* amorphous InGaZnO4 with a low mass density of 5.53 g cm⁻³, O atom (bonded to 1 In, 1 Ga and 2 Zn; 3.08 Å from the defect) at an O vacancy holding one H (charge +1; as H on metal; the missing O was bonded to 2 In, 1 Ga and 1 Zn; nearest metals Ga at 1.7 Å, Zn at 2.0 Å, In at 2.6 Å, In at 2.9 Å and Ga at 3.2 Å): r2SCAN meta-GGA (remark: such values missed their lab check; a learned potential made the glass; the sign means little, as η is near 1) quadrupole coupling C_Q of ¹⁷O -1.43 MHz, field-gradient asymmetry η 0.94